Computed values

compound	functional	remark	result
a-Ta0.64Zr0.22Si0.14O2.32	r²SCAN with HSE06's shift	a learned potential made the glass	calculated Tauc gap 4.822 eV; refractive index at 633 nm 2.011
amorphous Hf95La5 oxide	r²SCAN+rVV10	a learned potential made the glass	harmonic heat capacity (100 K) 0.117 J/(g K); harmonic heat capacity (150 K) 0.172 J/(g K); harmonic heat capacity (200 K) 0.216 J/(g K); harmonic heat capacity (250 K) 0.248 J/(g K); harmonic heat capacity (300 K) 0.272 J/(g K); harmonic heat capacity (400 K) 0.302 J/(g K)